Simulation summary

1. tetragonal Mn3Co4Si (I4/mmm, No. 139), Al atom occupying a Si lattice site, 1/4 substitution: r2SCAN density of states within about 0.4 eV of the Fermi energy 0.598 states/eV per atom, spin polarisation near the Fermi level 63.93 %, net μ_spin per cell 51.01 μ_B, largest atomic spin magnetic moment 3.187 μ_B
2. HfTaNb4N6 (P-6m2), C substituting for N (next to 3 Nb and 3 Ta), 1 in 24: HSE06 density of states within about 0.4 eV of the Fermi energy 0.204 states/eV per atom
3. Zr4Pt2Pd2AlGa3 (Imm2): PBEsol density of states within about 0.4 eV of the Fermi energy 0.574 states/eV per atom, mixing energy relative to Zr2PtPdGa2 and Zr2PtPdAl2 in the P-6m2 structure -4.237 meV atom⁻¹
4. monoclinic Ti4CoBi2 (C2/c, No. 15), neutral Co-site vacancy, calculated in a cell of 28 atoms: LDA density of states within about 0.4 eV of the Fermi energy 1.139 states/eV per atom
5. monoclinic Pd2InO4 (C2/c, No. 15), Ga atom occupying an In lattice site, 1/4 substitution: r2SCAN density of states within about 0.4 eV of the Fermi energy 0.289 states/eV per atom
6. SnGeTe3, sheet: MS1 (remark: doubtful: the average over energy may be far from the value at the Fermi level itself, and can even change the other way) density of states within about 0.4 eV of the Fermi energy 0.384 states/eV per atom
7. Zr6NiCl15 (Im-3m), Te substituting for Cl (site 1 of 2), 1 in 30: WC density of states within about 0.4 eV of the Fermi energy 0.293 states/eV per atom
8. tetragonal Sc4PdAg3 (P4/mmm, No. 123), neutral Sc-site vacancy (8-fold site), calculated in a cell of 32 atoms: HSE06 density of states within about 0.4 eV of the Fermi energy 0.605 states/eV per atom
9. monoclinic Nb5AlSn2 (C2/c, No. 15), Ta atom occupying a Nb lattice site (15-fold site), 1/20 substitution: r2SCAN (remark: doubtful: the cells may differ in a second way, such as a distortion that only some of them made, so their differences needn't come from the stated change) density of states within about 0.4 eV of the Fermi energy 0.570 states/eV per atom
10. 2H-niobium(IV) sulfide, Sc atom occupying a Nb lattice site, 12.5% Sc doping: rMS-RPBEl (remark: doubtful: the cells may differ in a second way, such as a distortion that only some of them made, so their differences needn't come from the stated change) density of states within about 0.4 eV of the Fermi energy 0.536 states/eV per atom
11. monoclinic LaI2 (lanthanum diiodide) (Cm, No. 8), neutral I-site vacancy (site 1 of 2), calculated in a cell of 36 atoms: r2SCAN+D3(BJ) density of states within about 0.4 eV of the Fermi energy 0.847 states/eV per atom
12. SrRu2SiP (I4mm), neutral P-on-Ru antisite, 25-atom cell: r2SCAN density of states within about 0.4 eV of the Fermi energy 0.402 states/eV per atom